Calculated properties

| Compound | Space group | Theory | Remark | Result |
|---|---|---|---|---|
| Mg2Sr3Sb4 | C2/m | r2SCAN+rVV10 | - | percentage of solar radiation absorbed by an opaque slab 68 %; luminous transmittance of a 10 nm thick film 46 %; width of the hyperbolic region 0.09 eV; average interband contribution to Im(ε) in the 800–2500 nm range 1.1 |
| NbMgLaCaO6 | Cm | r2SCAN meta-GGA | - | EFG V_zz (Ca) -2.39 ×10²¹ V/m²; Ca-site field-gradient asymmetry parameter 0.44; Ca quadrupolar coupling constant C_Q (absolute value) 2.36 MHz; highest pure quadrupole resonance frequency of calcium 0.495 MHz; EFG V_zz (La) -14.2 ×10²¹ V/m²; La-site field-gradient asymmetry parameter 0.61 |
| Ga5ZnCo4 | P4/mmm | r2SCAN meta-GGA | - | real part of the dielectric function at 633 nm 1.8; imaginary permittivity ε″ at 633 nm 23 |
| Ni7As2Te | I4/mmm | r2SCAN meta-GGA | - | mean net atomic charge of Ni from Bader analysis 0.09 e; mean net atomic charge of As from Bader analysis -0.28 e; mean net atomic charge of Te from Bader analysis -0.04 e |
| WCe6O12 | R-3 | r2SCAN+U | - | plasma frequency ω_p 0.17 eV; v_F,rms 0.11 ×10⁵ m/s; ρ_0λ product 202 ×10⁻¹⁶ Ω m²; smallest intraband plasma frequency 0.14 eV; ħω_p (max) 0.19 eV; figure of merit ρλ along the optimal transport axis 174 ×10⁻¹⁶ Ω m² |
| Ag2CsSbCl6 | R3 | HSE06 hybrid DFT | - | calculated minimum vertical gap between the valence and conduction bands 3.96 eV; calculated energy gap including spin-orbit interaction 3.71 eV; calculated lowest direct bandgap including spin-orbit interaction 3.75 eV |
| V2N | Pbcn | r2SCAN meta-GGA | - | plasma frequency ω_p 3.58 eV; v_F,rms 2.85 ×10⁵ m/s; ρ_0λ product 11.4 ×10⁻¹⁶ Ω m²; smallest intraband plasma frequency 2.91 eV; ħω_p (max) 4.33 eV; figure of merit ρλ along the optimal transport axis 8.24 ×10⁻¹⁶ Ω m² |
| ZrSb4O12 | I4/mmm | r2SCAN meta-GGA | - | E_f -1.75 eV per atom |
| Sc2H4S | R-3m | r2SCAN meta-GGA | - | real part of the dielectric function at 633 nm 8.5; imaginary permittivity ε″ at 633 nm 3.5 |
| Al3Ni2CoHf3 | P-62m | r2SCAN meta-GGA | metallic, and in good metals electrons carry most of the heat | B/G ratio 2.33; longitudinal elastic wave velocity (v_l) 5.12 km/s; transverse acoustic velocity 2.68 km/s; average speed of sound 2.99 km/s; T_D 358 K; κ_ph,min 0.94 W/m·K |
| Ni8Sn2Sb | Immm | r2SCAN meta-GGA | - | density of states at the Fermi level 0.61 per eV per atom |
| Ru3MoP2 | Pmc21 | r2SCAN meta-GGA | - | elastic stiffness constant C44 87.8 GPa; elastic stiffness constant C55 177 GPa; elastic stiffness constant C66 129 GPa |